Simulation summary

Sn$_{2}$Pd$_{5}$Ag$_{5}$ (Pmm2), Pmm2 site ordering, fraction of unlike pairs = 58%
functional: vdW-DF3-opt2
DOS near E$_{F}$ (about ±0.4 eV): 0.365 states/eV per atom

Zn$_{5}$NiSc$_{6}$ (Immm)
functional: DFT (LDA)
DOS near E$_{F}$ (about ±0.4 eV): 0.831 states/eV per atom

Al$_{8}$N$_{2}$P$_{4}$SbAs (Amm2), -0.75% uniaxial strain parallel to [001]
functional: DFT-HSE06
DOS near E$_{F}$ (about ±0.4 eV): 0.026 states/eV per atom

Al$_{7}$NiRh$_{2}$Ru$_{4}$ (C2/m)
functional: DFT-r2SCAN
DOS near E$_{F}$ (about ±0.4 eV): 0.285 states/eV per atom